DFT results

rhombohedral tin silicide SnSi11 [R3]
functional: DFT-LDA
lattice parameter a: 6.686 angstrom
c-axis lattice parameter: 19.16 angstrom

orthorhombic intermetallic Fe6Co5Ni [Cmmm]
functional: PET-OMat-S (machine-learned potential)
Voigt–Reuss–Hill shear modulus: 57.16 GPa
polycrystalline Young's modulus (Hill): 154.3 GPa
ν (Hill average): 0.350
polycrystalline longitudinal sound velocity: 5.464 km s⁻¹
v_t (polycrystal): 2.624 km s⁻¹
Debye temperature from elastic wave velocities: 389.4 K

trigonal hafnium titanium tantalum nitride HfTiTaN3 [P3m1], (11-20) slab, thickness t = 4.6 Å
functional: DFT-LDA
average nearest-neighbor distance: 2.079 angstrom
geometric slab thickness excluding atomic radii: 3.081 angstrom
shortest interatomic distance: 1.995 angstrom

wurtzite BP [P63mc], neutral Cu interstitial, 36-atom cell
functional: DFT-LDA
largest host-atom relaxation distance: 0.078 angstrom

orthorhombic intermetallic AuGa [Pnma], (1 0 0) slab, thickness t = 6.2 Å
functional: GGA-PBE
electronic DOS in a window of about ±0.2 eV centered on the Fermi energy: 0.363 states/eV per atom

orthorhombic molybdenum tungsten silicide MoWSi4 [Cmmm]
functional: r2SCAN+rVV10
electronic DOS in a window of about ±0.4 eV centered on the Fermi energy: 0.095 states/eV per atom

orthorhombic lithium lead hafnium selenide Li2PbHfSe4 [Pmm2], Sb-for-Pb substitution (Sb_Pb), 1 out of 4
functional: GGA-PBEsol
calculated widest gap in the density of states around E_F: 0.465 eV
calculated HOMO-LUMO energy gap ΔE_HL: 0.000 eV

rhombohedral Si3C [R3m]
functional: GGA-PBEsol
electronic DOS in a window of about ±0.2 eV centered on the Fermi energy: 0.230 states/eV per atom
avg. Fermi velocity v_F: 8.294 10⁵ m/s

YPtSb [F-43m], (110) surface, 9.2 Å film
functional: GGA-PBE
work function: 3.6 eV

trigonal Cd2PI [P3m1]
functional: PBE0@PBE
calculated direct gap E_g,dir: 1.522 eV

W, (110)-oriented film, ca. 13 Å thick, outermost tungsten exchanged for silver
functional: r²SCAN
work function: 4.5 eV

rhombohedral cadmium tin arsenide CdSnAs2 [R-3m], (11-20) slab, thickness t = 8.0 Å
functional: optB88-vdW
work function: 4.8 eV

cubic Laves phase Ir2La
functional: GGA-PBEsol
remark: doubtful: the average over energy may be far from the value at the Fermi level itself, and can even change the other way
electronic DOS in a window of about ±0.4 eV centered on the Fermi energy: 0.681 states/eV per atom

BaBiO2Cl [Cmcm], (100) surface, 5.8 Å film
functional: r²SCAN
valence band maximum below the vacuum level: 6.5 eV

cubic palladium selenide PdSe2 [Pa-3], (1 1 0) slab, thickness t = 9.0 Å
functional: MACE-MPA-0 (machine-learned potential)
specific surface energy: 0.5 J/m²

Bi8Te5Se [P2/m]
functional: PET-OMAD-S+D3(BJ) (machine-learned potential)
remark: doubtful
formation energy referenced to the R-3m phases of Bi4Te3 and Bi4Se3: -2.262 meV per atom

trigonal Cd2SeTe [P3m1]
functional: HSE06@PBE
calculated band gap E_g: 0.8 eV

monoclinic lithium scandium niobium nitride Li4ScNbN4 [P2/m]
functional: GGA-PBEsol
lattice parameter a: 5.387 angstrom
unit-cell edge length b: 3.168 angstrom
c-axis lattice parameter: 5.496 angstrom
D_calc: 3.924 g/cm3
average nearest-neighbor distance: 2.027 angstrom
lattice angle β of the conventional cell: 90.25 deg

spinel Ge3N4, Al-for-Ge substitution (Al_Ge) (4-fold site), 1 out of 12
functional: GGA-PBEsol
lattice parameter a: 8.254 angstrom
mean distance between the dopant and its 4 nearest neighbours: 1.912 angstrom
ΔV/V (per-atom volumes): 0.199 %

orthorhombic gallium aluminum arsenide GaAl4As5 [Imm2], (1 0 0) slab, thickness t = 8.1 Å
functional: GGA-PBE
valence band maximum below the vacuum level: 5.3 eV

rhombohedral SiTiN2 [R-3m], Mn-for-Ti substitution (Mn_Ti), 1 out of 7
functional: optB88-vdW
remark: doubtful: it includes the strain energy of another functional's geometry
energy of substitution: 2.5 eV

tetragonal CsSeO4 [I41/amd], (0 0 1) slab, thickness t = 7.3 Å
functional: GGA-PBEsol
work function: 7.3 eV

iron germanide Fe3Ge, (111)-oriented film, ca. 8 Å thick, outermost iron exchanged for osmium
functional: GGA-PBEsol
work function: 4.8 eV

rhombohedral zinc gallium aluminum oxide Zn2GaAl3O8 [R-3m], F-for-O substitution (F_O) (next to 2 Al, 1 Ga and 1 Zn), 1 out of 16
functional: DFT-LDA
calculated widest gap in the density of states around E_F: 3.007 eV
calculated HOMO-LUMO energy gap ΔE_HL: 0.000 eV

cubic Ge5C3 [P-43m]
functional: GGA-PBE
remark: doubtful
calculated Vickers hardness (empirical relation): 13.59 GPa
polycrystalline longitudinal sound velocity: 6.620 km s⁻¹
v_t (polycrystal): 4.018 km s⁻¹
Debye temperature from elastic wave velocities: 537.6 K

orthorhombic Cd5S2Se2Te [Imm2], (1 0 0) slab, thickness t = 8.6 Å
functional: rev-vdW-DF2
CBM depth below vacuum: 4.3 eV

rhombohedral Cr2Cl3Br3 [R3], isolated sheet, 1L
functional: DFT-LDA
magnetic moment per atom: 0.8 μ_B/atom

hexagonal intermetallic Mn3Sn [P63/mmc]
functional: GGA-PBE
remark: doubtful
electronic DOS in a window of about ±0.2 eV centered on the Fermi energy: 0.845 states/eV per atom
DOS spin polarization near E_F: 0.83 %

rhombohedral bismuth telluride Bi2Te3 [R-3m], isolated sheet, 3 monolayers
functional: PBEsol+D3(BJ)
CBM depth below vacuum: 4.4 eV
observed: Bi2Te3 (R-3m): electron affinity = 5.2 eV

monoclinic mercury zinc sulfide HgZnS2 [Cm], Al-for-Hg substitution (Al_Hg) (site 2 of 3), dopant: Al, 11.1%
functional: GGA-PBE
lattice parameter a: 13.39 angstrom
unit-cell edge length b: 4.008 angstrom
c-axis lattice parameter: 11.47 angstrom
mean distance between the dopant and its 4 nearest neighbours: 2.300 angstrom
ΔV/V (per-atom volumes): -0.720 %

monoclinic tin magnesium oxide SnMgO2 [P21/m], Sb-for-Sn substitution (Sb_Sn), 1 out of 8
functional: WC
remark: doubtful: it includes the strain energy of another functional's geometry
energy of substitution: 1.5 eV

orthorhombic titanium tungsten carbide Ti3WC2 [Ima2], N-for-C substitution (N_C) (next to 4 Ti and 2 W), 1 out of 8
functional: r²SCAN
electronic DOS in a window of about ±0.4 eV centered on the Fermi energy: 0.587 states/eV per atom